Computed values

Compound & System & Method & Remark & Result \\
\hline
Si(100)-(2×1):H with one H bonded to each Si of every dimer & band of the Si-H stretch of SiH bonded to three Si (one mode per cell) at the reacting site before the step Si-H* + HfCl4 → Si-Cl* + HfHCl3, lateral cell size 1.2 nm² & r²SCAN+rVV10 & not checked against measurements; this method's intensities are noisy on Si and Ge, and weak ones by twofold or more & infrared intensity (per cell, field normal to the surface) 17 km/mol \\
AlN(10-10), with one NH2 on each top Al and one H on each top N & band of the antisymmetric C-H stretch of CH3 bonded to N (the higher in wavenumber of 2 such; 3 modes per cell) at the reacting site after the step N-H* + Hf(NMe2)4 → N-Hf(NMe2)3* + HNMe2, 0.9 nm² cell & PBEsol & not checked against measurements; the product may have lower forms; rough, from few k-points & infrared intensity (per cell, summed over both in-plane directions) 42 km/mol \\
amorphous SiO2 surface model (OH coverage = 4.1 nm⁻²) & band of the bend of OH bonded to Si (mixed with the Si-O stretch of OH bonded to Si; motion of the slab's own bonds; the higher in wavenumber of 2 such; one mode per cell) at the reacting site before the step O-H* + SiH2I2 → O-SiH2I* + HI, lateral cell size 1.5 nm² & PBEsol & not checked against measurements; one small patch, and a learned potential made the glass; less sure, as it couples to atoms that were held & infrared intensity (per cell, field normal to the surface) 76 km/mol \\
hydroxyl-covered (0001) face of alpha-Al2O3 with 15.3 bridged OH groups/nm² & band of the bend of OH bonded to two Al (the 3rd highest in wavenumber of 3 such; one mode per cell) at the reacting site after the step O-H* + MoF6 → O-MoF5* + HF, lateral cell size 1.4 nm² & r²SCAN+rVV10 & not checked against measurements; the product may have lower forms & infrared intensity (per cell, field normal to the surface) 17 km/mol \\
β-Si3N4(0001) with surface densities of 6.0 nm⁻² for NH2 and 6.0 nm⁻² for NH & band of the wag of NH2 bonded to two Si (one mode per cell) at the reacting site after the step N-MoF5* + NH3 → N-MoF4(NH2)* + HF (earlier: MoF6 binds at N-H and loses F as HF; one surface proton had also moved), lateral cell size 1.5 nm² & rev-vdW-DF2 & not checked against measurements; the product may have lower forms & infrared intensity (per cell, field normal to the surface) 7.6 km/mol \\